First-principles data

Q: What does PBEsol on HSE06 geometries give for Ga on Hf's site next to a vacancy of O in HfZrO4 (Pc) (polar orthorhombic phase, Hf and Zr in alternate (001) planes, charge 0, spin 1/2, on the O site with 2 Hf and 1 Zr at a mean 2.11 Å, about C1 symmetry, nucleus: O with 2 Zr at 2.09 to 2.21 Å, 1 Hf at 2.19 Å and 1 Ga at 2.27 Å, 2.27 Å from the atom with the most spin) (remark: this charge is never the stable one)?
A: The isotropic ¹⁷O hyperfine coupling a is -11.4 MHz, the axial ¹⁷O hyperfine coupling b (A∥ = a + 2b) is -2.34 MHz, the quadrupole coupling eQVzz/h of ¹⁷O is -1.67 MHz and the net spin on the atom (in its Voronoi cell) is 0.019 electrons.

Task: estimate the PBEsol on HSE06 geometries result for the B-Be pair (BC–BeSi) in 4H-silicon carbide (4H polytype, charge -2, spin 1/2, on the hexagonal site of Si and the quasi-cubic site of C, about Cs symmetry, nucleus: Si with 3 C at 1.89 to 1.91 Å and 1 B at 1.91 Å, 1.91 Å from the atom with the most spin, mean of 2 alike) (remark: the isotropic part lacks core polarization).
Answer: isotropic ²⁹Si hyperfine coupling a 14.8 MHz and axial ²⁹Si hyperfine coupling b (A∥ = a + 2b) -1.62 MHz

Task: estimate the HSE06 result for F on O's site next to La on Al's site in alpha-Al2O3 (R-3c) (charge 0, spin 1/2, about C1 symmetry, nucleus: La with 9 O at 2.15 to 3.05 Å and 1 F at 2.22 Å, part of the defect, 3.09 Å from the atom with the most spin) (remark: this charge is never the stable one; the isotropic part lacks core polarization).
Answer: isotropic ¹³⁹La hyperfine coupling a 362 MHz and axial ¹³⁹La hyperfine coupling b (A∥ = a + 2b) 37.8 MHz

Task: estimate the r2SCAN ΔSCF on r2SCAN+rVV10 geometries result for an O atom (in C5H12CuNO; bonded to C and Cu; accepting an H bond from O) of the adsorbed product of the step O-H* + Cu(dmap)2 → O-Cu(dmap)* + Hdmap (dmap = 1-dimethylamino-2-propoxo) on α-cristobalite SiO2(101) with 4.9 Q³ silanols/nm² (coverage 0.61 per nm²) (remark: its lab check passed, but had no case like this; the product may have lower forms).
Answer: core-level O 1s binding energy (from the vacuum level of the adsorbate-free surface, calibrated to one measured line) 537.05 eV, core-level O 1s binding-energy shift (relative to the substrate's own line) -0.92 eV, initial-state part of the O 1s shift (relative to the substrate's own line) -0.16 eV and final-state (screening) part of the O 1s shift (relative to the substrate's own line) -0.76 eV

Task: estimate the HISS result for N on O's site with added H near the interface of amorphous SiO2 on amorphous InGaZnO4 (model 2) (1.8 Å into the amorphous SiO2 from interface 1) (remark: one site in one model; the passivant doesn't stay bonded at the defect; includes a wider rearrangement of the stack; an unsure charge correction; the same calculation in HSE06 missed its lab check).
Answer: transition level above valence band of amorphous InGaZnO4 (+4/0) 1.26 eV

Task: estimate the r2SCAN+rVV10 result for a rearranged form of fluorinated hexagonal La2O3(0001), with F, after replacing 5.0 O per nm² by 2 F each (1.20 nm² cell).
Answer: mean Bader charge (added F bonded to 3 La, with at least one of those over 0.6 Å above it) -0.80 e and mean F-La bond length (added F bonded to 3 La, with at least one of those over 0.6 Å above it) 2.466 Å

Q: What does harmonic transition-state theory on rev-vdW-DF2 give for the reaction Al(CH3CH(CH2)CH3)2(EtCp)* → Al(CH3CH(CH2)CH3)(EtCp)* + CH3CH(CH2)CH3* on Al-terminated Ni2Al3(10-11) (remark: this method missed its lab check on barriers; the barrier may be too low, as DFT didn't follow the whole path)?
A: The log10 of the reaction probability per collision from the gas (300 °C) is 0.0.

Task: estimate the HSE06 result for an O vacancy near the interface of amorphous SiO2 on β-Ga2O3(010) (5.8 Å into the amorphous SiO2 from interface 1, at a site bonded to 2 Si) (remark: one site in one model; a metastable level; includes a wider rearrangement of the stack; not converged with the cell's size; this method missed its lab check; includes rebonding).
Answer: vertical level above valence band of β-Ga2O3 (charge +1 to +2) 0.66 eV, relaxation energy after the vertical transition (charge +1 to +2) 2.45 eV and mass-weighted displacement ΔQ between the charge states (+2/+1) 22.1 amu^½ Å

Q: What does HSE06-D3(BJ)//r2SCAN+rVV10 give for the etch reaction SnF4(s) + 3 CH3COOH(g) → SnF(CH3COO)3(g) + 3 HF(g) of bulk SnF4 (I4/mmm) (remark: only r2SCAN+rVV10 has a lab check's verdict)?
A: The overall reaction energy per atom removed is 1.12 eV.

Q: What does r2SCAN + T-matrix and Boltzmann transport give for K on Ga's site in β-Ga2O3 (C2/m) (octahedral Ga site, charge -2, no free-carrier scattering, 1e20 defects/cm³, axes b < c < a) (remark: this method missed its lab check on dopants that give free carriers; the defect's scattering is probably a little low)?
A: The lattice thermal conductivity at 300 K (along a) is 11.2 W/(m K), the lattice thermal conductivity at 300 K (along b) is 17.4 W/(m K) and the lattice thermal conductivity at 300 K (perpendicular to a and b) is 14.5 W/(m K).

Q: What does HSE06 on r2SCAN geometries give for an O atom (neighbours Zn at 1.89 Å (which has 4 O), In at 2.08 Å (6 O), In at 2.10 Å (5 O); 2.71 Å from the defect) at an O vacancy with one H 2.1 Å away (charge 0; as H on metal; the missing O was bonded to 2 In and 1 Zn; the metals nearest to the vacant site are In at 2.1 Å, In at 2.1 Å, Zn at 2.4 Å, Zn at 3.6 Å and Zn at 3.6 Å) in amorphous InGaZnO4 of low density (5.53 g/cm³) (remark: a learned potential made the glass; the structure isn't a minimum in HSE06; it may ionize in a larger cell; this form is never the stable one in HSE06)?
A: The net s spin on the atom (in its PAW sphere) is 0.005 electrons and the net p spin on the atom (in its PAW sphere) is 0.036 electrons.

Task: estimate the r²SCAN result for a Zn atom (bonded to 4 O; 3.75 Å from the defect) at an O vacancy (charge +2; the missing O was bonded to 4 In; nearest metals In at 2.2 Å, In at 2.3 Å, In at 2.4 Å, In at 2.8 Å and Zn at 3.2 Å) in amorphous indium-zinc oxide (1:1 In:Zn) (remark: such values missed their lab check; a learned potential made the glass).
Answer: quadrupole coupling C_Q of ⁶⁷Zn 18.2 MHz and field-gradient asymmetry η 0.66

Q: What does PBE0-D3(BJ)//ωB97X-D3(BJ) give for the reactant complex of the gas-phase protolysis HfF4 + CH3C(O)OH → Hf(CH3C(O)O)F3 + HF (singlet) (remark: not checked against measurements)?
A: The enthalpy at 298 K relative to the separated reactants is -103.1 kJ/mol.

Task: estimate the RPBE on r2SCAN geometries result for dissolved Mg in MoP (P-6m2) (rich limits set by the pure elements or spontaneous vacancies, ignoring other compounds) (remark: the same calculation in r2SCAN missed its lab check; this route is in doubt).
Answer: equilibrium activation energy of diffusion by Mo vacancies, from its most stable site (Mo-rich) 5.64 eV and equilibrium activation energy of diffusion by Mo vacancies, from its most stable site (P-rich) 4.39 eV

Task: estimate the PBE0-D3(BJ)/SMD//B3LYP-D4 result for the breaking of the Si-O bond in a cluster model of SiO2, Si(OSiH3)(OH)2-OSiH3, on reaction with HF2⁻ in the aqueous phase (4 further explicit waters, etchant at 1 mol/L, an alternative to the lowest path found, associative path) (remark: this method missed its lab check).
Answer: Gibbs energy barrier at 25 °C (largest rise from the reactants or any minimum reached first) 61.4 kJ/mol

Q: What does optB86b-vdW on r2SCAN geometries give for a substitutional Sb impurity at the Ti site (SbTi) in TiC (titanium carbide) (Fm-3m, #225) (rich limits set by the pure elements or spontaneous vacancies, ignoring other compounds) (remark: not checked against measurements)?
A: The solution energy (Ti-rich, Sb from bulk Sb) is 6.03 eV and the solution energy (C-rich, Sb from bulk Sb) is 5.16 eV.

Q: What does HSE06 on r2SCAN geometries give for an O atom (bonded to 2 In and 2 Zn; 3.12 Å from the defect) at interstitial H (charge +1; as a hydroxyl; nearest metals Zn at 2.2 Å, Zn at 2.5 Å, In at 2.7 Å, In at 2.8 Å and Zn at 2.8 Å) in amorphous indium-zinc oxide (1:3 In:Zn) (remark: such values missed their lab check; a learned potential made the glass)?
A: The quadrupole coupling C_Q of ¹⁷O is 1.66 MHz.

Task: estimate the r2SCAN+rVV10 result for an isolated Cu adatom on monolayer WS2 under 1.5% biaxial tensile strain.
Answer: distance to the nearest S atom (at its lowest site) 2.26 Å, height above the clean surface's outermost atom (at its lowest site) 1.26 Å, Bader charge (at its lowest site) 0.36 e and magnitude of its Hirshfeld spin moment (at its lowest site) 0.38 μB

Q: What does r2SCAN+rVV10 give for antipolar Pbca-HfO2 with 6.25% of the host cations replaced by yttrium and 6.25% by tantalum (clamped to the polar phase's (001) plane at +2% biaxial strain, in its own lowest orientation, one quasi-random Hf28Y2Ta2O64 cell)?
A: The effective coordination number of Y is 6.8, the mean bond length of Y is 2.277 Å, the effective coordination number of Hf is 6.8, the mean bond length of Hf is 2.148 Å, the effective coordination number of Ta is 6.7 and the mean bond length of Ta is 2.062 Å.

Q: What does HISS give for V_Si plus added H close to the interface between Si3N4 and Si(001) (3.8 Å into the Si from interface 1) (remark: one site in one model; the passivant doesn't stay bonded at the defect; includes a wider rearrangement of the stack; not checked against measurements)?
A: The binding energy (positive if bound) relative to a free H atom (charge +1 before and after) is 3.18 eV.

Q: What does HSE06 on r2SCAN+rVV10 geometries give for La:Hf0.5Zr0.5O2 in the antipolar Pbca phase, 12.5 cation% La, with compensating V_O on 3.12% of O sites (clamped to the polar phase's (111) plane at +2% biaxial strain, in its own lowest orientation, one quasi-random Hf14Zr14La4O62 cell) (remark: not checked against measurements; the polar phase is strongly distorted)?
A: The energy relative to the polar Pca21 film is 5.3 meV per formula unit.

Q: What does HISS give for O interstitial near the Si(001) interface with HfO2 (0.7 Å into the Si from interface 1, the upper (001) face of Si against HfO2, bonded to 2 Si at charge 0, bonded to 1 Hf + 2 Si at charge -2) (remark: one site in one model; a metastable level in HSE06; not converged with the cell's size; the same calculation in HSE06 missed its lab check)?
A: The transition level above valence band of Si (-1/-2) is 0.68 eV.

Q: What does HSE06 on r2SCAN geometries give for an In atom (bonded to 6 O; 3.53 Å from the defect) at an O vacancy (charge 0; the missing O was bonded to 2 In and 1 Ga; nearest metals Ga at 1.6 Å, In at 1.8 Å, In at 2.5 Å, In at 3.3 Å and In at 3.5 Å) in amorphous phase of In-Ga-Zn-O with 4:1:1 cation stoichiometry (remark: such values missed their lab check, which had only other elements; a learned potential made the glass)?
A: The quadrupole coupling C_Q of ¹¹⁵In is 66 MHz.

Q: What does LDA give for polar orthorhombic (Pca21) Hf0.5Zr0.5O2 with La on 9.38% of the cation sites and V on 9.38% of the cation sites (stress-free, one quasi-random Hf13Zr13La3V3O64 cell, single domain, axis 1 the long one and 3 along the polarization as counted from fluorite) (remark: not checked against measurements; functionals disagree widely)?
A: The piezoelectric constant e33 is -1.68 C/m².